Relaxed structures from a DFT study of BH2 adsorbed on Ir(211) precovered with 1.6 acac per nm²

They can include metastable forms and reference structures, such as a clean host or a free molecule. Learned potentials proposed many of the starting structures, and made any amorphous part.

A slab (BC15H23Ir120O6), relaxed in rev-vdW-DF2 with the first 60 atoms held:
165
Lattice="13.643 0 0 -2.7286 13.3674 0 0 0 27.5" pbc="T T F"
Ir 6.822 0 6
Ir -0.273 1.337 6
Ir 6.276 2.674 6
Ir -0.819 4.01 6
Ir 5.73 5.347 6
Ir -1.364 6.684 6
Ir 5.184 8.02 6
Ir -1.91 9.357 6
Ir 4.639 10.694 6
Ir -2.456 12.031 6
Ir 2.183 0.446 6.788
Ir 8.732 1.782 6.788
Ir 1.637 3.119 6.788
Ir 8.186 4.456 6.788
Ir 1.091 5.792 6.788
Ir 7.64 7.129 6.788
Ir 0.546 8.466 6.788
Ir 7.094 9.803 6.788
Ir 0 11.139 6.788
Ir 6.549 12.476 6.788
Ir 11.187 0.891 7.575
Ir 4.093 2.228 7.575
Ir 10.642 3.565 7.575
Ir 3.547 4.901 7.575
Ir 10.096 6.238 7.575
Ir 3.002 7.575 7.575
Ir 9.55 8.912 7.575
Ir 2.456 10.248 7.575
Ir 9.004 11.585 7.575
Ir 1.91 12.922 7.575
Ir 0 0 8.363
Ir 6.549 1.337 8.363
Ir -0.546 2.674 8.363
Ir 6.003 4.01 8.363
Ir -1.091 5.347 8.363
Ir 5.457 6.684 8.363
Ir -1.637 8.02 8.363
Ir 4.912 9.357 8.363
Ir -2.183 10.694 8.363
Ir 4.366 12.031 8.363
Ir 9.004 0.446 9.151
Ir 1.91 1.782 9.151
Ir 8.459 3.119 9.151
Ir 1.364 4.456 9.151
Ir 7.913 5.792 9.151
Ir 0.819 7.129 9.151
Ir 7.367 8.466 9.151
Ir 0.273 9.803 9.151
Ir 6.822 11.139 9.151
Ir -0.273 12.476 9.151
Ir 4.366 0.891 9.938
Ir 10.914 2.228 9.938
Ir 3.82 3.565 9.938
Ir 10.369 4.901 9.938
Ir 3.274 6.238 9.938
Ir 9.823 7.575 9.938
Ir 2.729 8.912 9.938
Ir 9.277 10.248 9.938
Ir 2.183 11.585 9.938
Ir 8.732 12.922 9.938
Ir 13.345 1.331 10.713
Ir 6.245 2.665 10.716
Ir 12.796 4.015 10.715
Ir 5.702 5.347 10.716
Ir 12.248 6.683 10.723
Ir 5.168 8.022 10.718
Ir 11.713 9.356 10.714
Ir 4.607 10.68 10.721
Ir 11.161 12.024 10.722
Ir 4.062 13.365 10.716
Ir 8.707 1.78 11.448
Ir 1.611 3.113 11.44
Ir 2.152 0.435 11.485
Ir 8.149 4.454 11.457
Ir 1.061 5.794 11.452
Ir 7.629 7.13 11.473
Ir 0.521 8.463 11.454
Ir 7.079 9.798 11.48
Ir -0.035 11.145 11.488
Ir 6.512 12.465 11.454
Ir 11.188 0.893 12.264
Ir 4.102 2.231 12.321
Ir 10.645 3.567 12.293
Ir 3.55 4.894 12.265
Ir 10.093 6.22 12.314
Ir 3.012 7.575 12.296
Ir 9.566 8.91 12.255
Ir 2.466 10.231 12.324
Ir 9.006 11.595 12.31
Ir 1.907 12.912 12.284
Ir 0.003 0.01 13.105
Ir 6.562 1.333 13.128
Ir 13.093 2.678 13.109
Ir 5.991 4.004 13.113
Ir -1.081 5.351 13.142
Ir 5.473 6.683 13.121
Ir 12 8.034 13.146
Ir 4.934 9.36 13.139
Ir 11.455 10.681 13.124
Ir 4.366 12.022 13.115
Ir 8.961 0.432 13.759
Ir 1.876 1.836 13.766
Ir 8.396 3.121 13.764
Ir 1.314 4.441 13.754
Ir 7.883 5.755 13.771
Ir 0.762 7.139 13.763
Ir 0.267 9.792 13.779
Ir 6.808 11.186 13.78
Ir -0.298 12.465 13.835
Ir 7.288 8.447 13.863
Ir 10.824 2.208 14.529
Ir 3.192 6.215 14.54
Ir 4.285 0.885 14.576
Ir 3.72 3.58 14.566
Ir 10.305 4.869 14.557
Ir 9.829 7.494 14.575
Ir 2.676 8.877 14.555
Ir 9.257 10.325 14.578
Ir 2.147 11.564 14.555
Ir 8.652 12.941 14.585
B 8.483 8.695 15.557
O -0.814 12.453 15.918
H 9.15 7.705 16.224
H 8.695 9.869 16.221
H 0.124 2.208 16.312
H 6.137 5.983 16.333
O 11.887 0.317 16.4
C 11.695 1.666 16.39
O 4.133 4.237 16.436
C 4.031 5.6 16.421
C 4.946 0.064 16.496
H 7.036 0.52 16.537
O 2.34 12.082 16.48
C 3.603 0.681 16.576
C 10.289 2.128 16.58
O 10.183 4.537 16.632
C 2.666 6.164 16.584
O 2.622 8.576 16.627
H 12.692 3.541 16.812
H 5.17 7.402 16.819
C -0.324 13.222 16.777
H 9.619 1.313 16.883
C 12.87 2.46 16.898
H 1.928 5.406 16.88
C 5.261 6.311 16.915
C 6.127 0.787 17.096
H 5.986 1.877 17.058
H 3.59 1.614 17.153
C 9.942 3.414 17.168
C 2.429 7.47 17.205
H 13.051 2.2 17.957
H 5.43 6.046 17.975
H -2.021 12.859 18.034
H 6.256 0.463 18.145
C -1.003 13.26 18.112
H 8.126 3.194 18.242
H 1.709 0.918 18.51
C 9.184 3.43 18.462
H 0.807 7.209 18.552
C 1.868 7.513 18.594
H -0.417 12.646 18.818
H 9.224 4.427 18.915
H 1.925 8.531 18.997
H 9.552 2.666 19.16
H 2.384 6.801 19.254

A slab (BC15H23Ir120O6), relaxed in rev-vdW-DF2 with the first 60 atoms held:
165
Lattice="13.643 0 0 -2.7286 13.3674 0 0 0 27.5" pbc="T T F"
Ir 6.822 0 6
Ir -0.273 1.337 6
Ir 6.276 2.674 6
Ir -0.819 4.01 6
Ir 5.73 5.347 6
Ir -1.364 6.684 6
Ir 5.184 8.02 6
Ir -1.91 9.357 6
Ir 4.639 10.694 6
Ir -2.456 12.031 6
Ir 2.183 0.446 6.788
Ir 8.732 1.782 6.788
Ir 1.637 3.119 6.788
Ir 8.186 4.456 6.788
Ir 1.091 5.792 6.788
Ir 7.64 7.129 6.788
Ir 0.546 8.466 6.788
Ir 7.094 9.803 6.788
Ir 0 11.139 6.788
Ir 6.549 12.476 6.788
Ir 11.187 0.891 7.575
Ir 4.093 2.228 7.575
Ir 10.642 3.565 7.575
Ir 3.547 4.901 7.575
Ir 10.096 6.238 7.575
Ir 3.002 7.575 7.575
Ir 9.55 8.912 7.575
Ir 2.456 10.248 7.575
Ir 9.004 11.585 7.575
Ir 1.91 12.922 7.575
Ir 0 0 8.363
Ir 6.549 1.337 8.363
Ir -0.546 2.674 8.363
Ir 6.003 4.01 8.363
Ir -1.091 5.347 8.363
Ir 5.457 6.684 8.363
Ir -1.637 8.02 8.363
Ir 4.912 9.357 8.363
Ir -2.183 10.694 8.363
Ir 4.366 12.031 8.363
Ir 9.004 0.446 9.151
Ir 1.91 1.782 9.151
Ir 8.459 3.119 9.151
Ir 1.364 4.456 9.151
Ir 7.913 5.792 9.151
Ir 0.819 7.129 9.151
Ir 7.367 8.466 9.151
Ir 0.273 9.803 9.151
Ir 6.822 11.139 9.151
Ir -0.273 12.476 9.151
Ir 4.366 0.891 9.938
Ir 10.914 2.228 9.938
Ir 3.82 3.565 9.938
Ir 10.369 4.901 9.938
Ir 3.274 6.238 9.938
Ir 9.823 7.575 9.938
Ir 2.729 8.912 9.938
Ir 9.277 10.248 9.938
Ir 2.183 11.585 9.938
Ir 8.732 12.922 9.938
Ir 13.342 1.336 10.713
Ir 6.247 2.67 10.712
Ir 12.797 4.01 10.716
Ir 5.702 5.349 10.717
Ir 12.247 6.681 10.721
Ir 5.156 8.014 10.721
Ir 11.713 9.355 10.721
Ir 4.612 10.687 10.717
Ir 11.157 12.019 10.717
Ir 4.06 13.362 10.713
Ir 2.146 0.439 11.449
Ir 8.16 4.456 11.45
Ir 6.525 12.467 11.446
Ir 8.697 1.78 11.452
Ir 1.613 3.119 11.451
Ir 1.064 5.792 11.457
Ir 7.619 7.129 11.476
Ir 0.524 8.46 11.457
Ir 7.076 9.793 11.482
Ir -0.025 11.139 11.462
Ir 11.188 0.893 12.264
Ir 4.092 2.224 12.263
Ir 10.644 3.564 12.296
Ir 3.552 4.906 12.298
Ir 10.095 6.216 12.313
Ir 9.568 8.909 12.254
Ir 2.466 10.25 12.281
Ir 9.007 11.594 12.303
Ir 1.912 12.923 12.325
Ir 3.007 7.572 12.352
Ir 6.553 1.332 13.124
Ir -0.532 2.676 13.122
Ir 5.996 4.008 13.106
Ir 12.545 5.346 13.121
Ir 5.471 6.684 13.148
Ir -1.634 8.021 13.143
Ir 4.917 9.357 13.092
Ir -2.174 10.694 13.147
Ir 4.374 12.026 13.107
Ir 10.912 13.362 13.112
Ir 0.245 9.79 13.747
Ir 8.959 0.433 13.758
Ir 1.867 1.761 13.758
Ir 8.398 3.122 13.763
Ir 1.3 4.468 13.764
Ir 7.877 5.752 13.767
Ir 0.81 7.126 13.779
Ir 6.809 11.184 13.772
Ir -0.298 12.499 13.779
Ir 7.292 8.45 13.864
Ir 10.833 2.21 14.534
Ir 3.728 3.536 14.537
Ir 4.269 0.892 14.571
Ir 10.297 4.867 14.558
Ir 3.212 6.197 14.562
Ir 9.829 7.492 14.571
Ir 9.255 10.321 14.572
Ir 2.113 11.587 14.576
Ir 8.639 12.936 14.577
Ir 2.632 8.886 14.653
B 8.487 8.692 15.562
O 4.234 9.42 16.016
H 9.15 7.702 16.224
H 8.713 9.864 16.223
H 0.138 2.067 16.296
H 6.683 3.394 16.302
O 11.832 0.269 16.412
O 4.729 1.591 16.418
C 11.693 1.624 16.4
C 4.591 2.949 16.403
O 1.599 9.371 16.389
C 2.977 11.383 16.528
H 5.975 11.633 16.523
C 10.312 2.149 16.581
C 3.211 3.472 16.589
O 10.23 4.556 16.637
O 3.145 5.882 16.628
C 4.167 10.559 16.564
C 1.668 10.702 16.553
H 12.778 3.454 16.81
H 5.68 4.781 16.809
H 9.602 1.367 16.883
C 12.907 2.366 16.894
H 2.506 2.689 16.899
C 5.805 3.692 16.895
H -0.425 11.02 16.896
H 3.04 12.349 17.038
C 10.048 3.443 17.206
C 2.936 4.772 17.197
C 5.395 11.043 17.264
C 0.537 11.29 17.354
H 0.618 12.383 17.41
H 6.022 10.197 17.571
H 13.094 2.091 17.949
H 5.983 3.426 17.953
H 5.161 11.698 18.114
H 0.563 10.868 18.374
H 1.265 4.475 18.476
H 8.483 3.015 18.586
C 9.491 3.464 18.598
C 2.314 4.811 18.56
H 9.422 4.492 18.971
H 2.321 5.834 18.956
H 10.105 2.848 19.274
H 2.82 4.12 19.251

A slab (BC15H23Ir120O6), relaxed in rev-vdW-DF2 with the first 60 atoms held:
165
Lattice="13.643 0 0 -2.7286 13.3674 0 0 0 27.5" pbc="T T F"
Ir 6.822 0 6
Ir -0.273 1.337 6
Ir 6.276 2.674 6
Ir -0.819 4.01 6
Ir 5.73 5.347 6
Ir -1.364 6.684 6
Ir 5.184 8.02 6
Ir -1.91 9.357 6
Ir 4.639 10.694 6
Ir -2.456 12.031 6
Ir 2.183 0.446 6.788
Ir 8.732 1.782 6.788
Ir 1.637 3.119 6.788
Ir 8.186 4.456 6.788
Ir 1.091 5.792 6.788
Ir 7.64 7.129 6.788
Ir 0.546 8.466 6.788
Ir 7.094 9.803 6.788
Ir 0 11.139 6.788
Ir 6.549 12.476 6.788
Ir 11.187 0.891 7.575
Ir 4.093 2.228 7.575
Ir 10.642 3.565 7.575
Ir 3.547 4.901 7.575
Ir 10.096 6.238 7.575
Ir 3.002 7.575 7.575
Ir 9.55 8.912 7.575
Ir 2.456 10.248 7.575
Ir 9.004 11.585 7.575
Ir 1.91 12.922 7.575
Ir 0 0 8.363
Ir 6.549 1.337 8.363
Ir -0.546 2.674 8.363
Ir 6.003 4.01 8.363
Ir -1.091 5.347 8.363
Ir 5.457 6.684 8.363
Ir -1.637 8.02 8.363
Ir 4.912 9.357 8.363
Ir -2.183 10.694 8.363
Ir 4.366 12.031 8.363
Ir 9.004 0.446 9.151
Ir 1.91 1.782 9.151
Ir 8.459 3.119 9.151
Ir 1.364 4.456 9.151
Ir 7.913 5.792 9.151
Ir 0.819 7.129 9.151
Ir 7.367 8.466 9.151
Ir 0.273 9.803 9.151
Ir 6.822 11.139 9.151
Ir -0.273 12.476 9.151
Ir 4.366 0.891 9.938
Ir 10.914 2.228 9.938
Ir 3.82 3.565 9.938
Ir 10.369 4.901 9.938
Ir 3.274 6.238 9.938
Ir 9.823 7.575 9.938
Ir 2.729 8.912 9.938
Ir 9.277 10.248 9.938
Ir 2.183 11.585 9.938
Ir 8.732 12.922 9.938
Ir 13.343 1.338 10.711
Ir 6.249 2.669 10.712
Ir 12.797 4.012 10.717
Ir 5.703 5.35 10.719
Ir 12.247 6.685 10.722
Ir 5.161 8.013 10.718
Ir 11.709 9.356 10.73
Ir 4.608 10.689 10.722
Ir 11.161 12.015 10.715
Ir 4.063 13.361 10.718
Ir 2.147 0.436 11.447
Ir 1.613 3.119 11.446
Ir 6.521 12.469 11.449
Ir 8.699 1.782 11.459
Ir 8.161 4.454 11.454
Ir 1.064 5.794 11.457
Ir 7.627 7.122 11.468
Ir 0.514 8.47 11.486
Ir 7.067 9.801 11.478
Ir -0.021 11.128 11.484
Ir 11.188 0.893 12.259
Ir 4.097 2.22 12.264
Ir 10.645 3.572 12.304
Ir 3.554 4.901 12.293
Ir 10.098 6.215 12.319
Ir 3.017 7.56 12.325
Ir 9.564 8.917 12.28
Ir 2.452 10.24 12.286
Ir 9.001 11.601 12.283
Ir 1.923 12.926 12.323
Ir 13.631 0.001 13.11
Ir 6.563 1.329 13.124
Ir -0.537 2.68 13.117
Ir 6 4.007 13.109
Ir -1.084 5.361 13.133
Ir 5.477 6.684 13.142
Ir 11.995 8.018 13.121
Ir 4.921 9.354 13.119
Ir -2.18 10.7 13.13
Ir 4.379 12.024 13.124
Ir 8.97 0.422 13.764
Ir 1.862 1.772 13.755
Ir 8.407 3.127 13.771
Ir 1.305 4.462 13.76
Ir 7.88 5.755 13.775
Ir 0.82 7.12 13.782
Ir 7.299 8.452 13.839
Ir 0.245 9.792 13.84
Ir 6.812 11.173 13.782
Ir -0.308 12.529 13.767
Ir 10.837 2.197 14.531
Ir 3.735 3.542 14.538
Ir 4.272 0.909 14.565
Ir 10.306 4.881 14.562
Ir 3.221 6.2 14.553
Ir 9.763 7.526 14.599
Ir 2.69 8.893 14.558
Ir 9.213 10.262 14.562
Ir 2.105 11.583 14.575
Ir 8.665 12.898 14.578
B 8.381 8.677 15.679
O -0.273 9.798 15.925
H 10.225 7.378 16.128
H 0.163 2.087 16.27
H 6.694 3.352 16.301
O 11.884 0.265 16.397
O 4.711 1.582 16.426
C 11.724 1.617 16.386
C 4.595 2.943 16.409
O 2.849 9.399 16.483
C 2.747 10.75 16.505
C 10.338 2.124 16.583
C 3.225 3.493 16.588
O 10.254 4.533 16.638
O 3.165 5.904 16.622
H 4.85 11.167 16.563
C 1.418 11.394 16.58
H 12.79 3.462 16.79
H 5.716 4.759 16.803
H 7.942 8.7 16.8
C 0.185 10.621 16.754
H 9.641 1.335 16.895
C 12.932 2.375 16.873
H 2.504 2.726 16.9
C 5.821 3.669 16.894
C 3.938 11.451 17.109
H 3.821 12.543 17.069
C 10.07 3.419 17.205
C 2.978 4.799 17.204
H 1.426 12.33 17.152
H 13.127 2.102 17.927
H -1.123 11.838 17.885
H 5.999 3.404 17.953
C -0.628 10.855 17.991
H -1.402 10.086 18.089
H 4.052 11.128 18.159
H 8.506 2.984 18.584
C 9.511 3.44 18.596
H 1.359 4.52 18.552
C 2.414 4.843 18.592
H 0.007 10.899 18.886
H 9.433 4.469 18.965
H 2.453 5.864 18.987
H 10.127 2.831 19.275
H 2.941 4.145 19.259

A slab (C15H21Ir120O6), relaxed in rev-vdW-DF2 with the first 60 atoms held:
162
Lattice="13.643 0 0 -2.7286 13.3674 0 0 0 27.5" pbc="T T F"
Ir 6.822 0 6
Ir -0.273 1.337 6
Ir 6.276 2.674 6
Ir -0.819 4.01 6
Ir 5.73 5.347 6
Ir -1.364 6.684 6
Ir 5.184 8.02 6
Ir -1.91 9.357 6
Ir 4.639 10.694 6
Ir -2.456 12.031 6
Ir 2.183 0.446 6.788
Ir 8.732 1.782 6.788
Ir 1.637 3.119 6.788
Ir 8.186 4.456 6.788
Ir 1.091 5.792 6.788
Ir 7.64 7.129 6.788
Ir 0.546 8.466 6.788
Ir 7.094 9.803 6.788
Ir 0 11.139 6.788
Ir 6.549 12.476 6.788
Ir 11.187 0.891 7.575
Ir 4.093 2.228 7.575
Ir 10.642 3.565 7.575
Ir 3.547 4.901 7.575
Ir 10.096 6.238 7.575
Ir 3.002 7.575 7.575
Ir 9.55 8.912 7.575
Ir 2.456 10.248 7.575
Ir 9.004 11.585 7.575
Ir 1.91 12.922 7.575
Ir 0 0 8.363
Ir 6.549 1.337 8.363
Ir -0.546 2.674 8.363
Ir 6.003 4.01 8.363
Ir -1.091 5.347 8.363
Ir 5.457 6.684 8.363
Ir -1.637 8.02 8.363
Ir 4.912 9.357 8.363
Ir -2.183 10.694 8.363
Ir 4.366 12.031 8.363
Ir 9.004 0.446 9.151
Ir 1.91 1.782 9.151
Ir 8.459 3.119 9.151
Ir 1.364 4.456 9.151
Ir 7.913 5.792 9.151
Ir 0.819 7.129 9.151
Ir 7.367 8.466 9.151
Ir 0.273 9.803 9.151
Ir 6.822 11.139 9.151
Ir -0.273 12.476 9.151
Ir 4.366 0.891 9.938
Ir 10.914 2.228 9.938
Ir 3.82 3.565 9.938
Ir 10.369 4.901 9.938
Ir 3.274 6.238 9.938
Ir 9.823 7.575 9.938
Ir 2.729 8.912 9.938
Ir 9.277 10.248 9.938
Ir 2.183 11.585 9.938
Ir 8.732 12.922 9.938
Ir 13.348 1.332 10.712
Ir 6.245 2.665 10.72
Ir 12.798 4.013 10.715
Ir 5.702 5.344 10.714
Ir 12.247 6.684 10.723
Ir 5.161 8.02 10.718
Ir 11.708 9.356 10.714
Ir 4.605 10.683 10.718
Ir 11.161 12.025 10.721
Ir 4.062 13.366 10.721
Ir 1.614 3.114 11.441
Ir 2.157 0.436 11.486
Ir 8.708 1.78 11.454
Ir 8.146 4.449 11.46
Ir 1.06 5.794 11.451
Ir 7.615 7.122 11.454
Ir 0.52 8.464 11.453
Ir 7.063 9.801 11.461
Ir -0.033 11.144 11.486
Ir 6.507 12.469 11.457
Ir 11.188 0.894 12.261
Ir 4.105 2.231 12.325
Ir 10.647 3.567 12.295
Ir 3.549 4.894 12.266
Ir 10.106 6.203 12.302
Ir 3.012 7.576 12.296
Ir 9.557 8.909 12.261
Ir 2.467 10.232 12.324
Ir 9.011 11.618 12.299
Ir 1.908 12.913 12.286
Ir 0.002 0.011 13.11
Ir 6.57 1.335 13.134
Ir 13.093 2.677 13.109
Ir 5.993 4.009 13.116
Ir -1.084 5.351 13.147
Ir 5.469 6.683 13.115
Ir 11.997 8.031 13.146
Ir 4.93 9.359 13.132
Ir 11.454 10.689 13.121
Ir 4.37 12.018 13.12
Ir 8.968 0.42 13.764
Ir 1.877 1.837 13.767
Ir 8.399 3.134 13.769
Ir 1.313 4.441 13.754
Ir 7.896 5.795 13.784
Ir 0.756 7.142 13.762
Ir 7.343 8.457 13.776
Ir 0.264 9.793 13.779
Ir 6.836 11.154 13.793
Ir -0.302 12.465 13.836
Ir 10.822 2.203 14.528
Ir 3.188 6.215 14.537
Ir 9.717 7.583 14.505
Ir 9.189 10.197 14.508
Ir 4.286 0.885 14.577
Ir 3.72 3.581 14.569
Ir 10.302 4.899 14.559
Ir 2.673 8.876 14.553
Ir 2.143 11.563 14.556
Ir 8.667 12.908 14.591
O -0.814 12.452 15.921
H 0.129 2.198 16.3
H 6.127 6.021 16.329
O 11.886 0.315 16.396
C 11.698 1.666 16.385
O 4.139 4.249 16.434
C 4.026 5.611 16.419
C 4.949 0.065 16.497
H 7.039 0.523 16.539
O 2.346 12.082 16.477
C 3.605 0.679 16.578
C 10.295 2.133 16.582
O 10.201 4.546 16.629
C 2.654 6.161 16.582
O 2.603 8.573 16.623
H 12.704 3.538 16.798
H 5.142 7.423 16.827
C -0.321 13.219 16.78
H 9.623 1.323 16.892
C 12.877 2.456 16.888
H 1.924 5.394 16.876
C 5.249 6.333 16.914
C 6.129 0.788 17.098
H 5.987 1.877 17.061
H 3.592 1.611 17.155
C 9.956 3.424 17.166
C 2.396 7.465 17.194
H 13.06 2.199 17.947
H 5.424 6.064 17.972
H -2.012 12.85 18.045
H 6.258 0.462 18.147
C -0.997 13.258 18.118
H 8.14 3.214 18.242
H 1.711 0.917 18.511
C 9.199 3.446 18.46
H 0.723 7.225 18.479
C 1.788 7.506 18.563
H -0.405 12.65 18.824
H 9.244 4.444 18.912
H 1.849 8.519 18.977
H 9.563 2.681 19.16
H 2.264 6.779 19.236
